DFT results

At the r2SCAN level, O_i point defect near the interface of a-HfO2 on a-SiO2 (interface 2, 0.7 Å inside the a-SiO2, the 0 charge state binding to 1 Hf and 1 Si, the -2 state to 2 Hf and 1 Si) (remark: one site in one model; a metastable level in HSE06; its depth differs with its charge; the same calculation in HSE06 missed its lab check) shows a -1/-2 trap level above the valence band edge of amorphous HfO2 of 0.93 eV.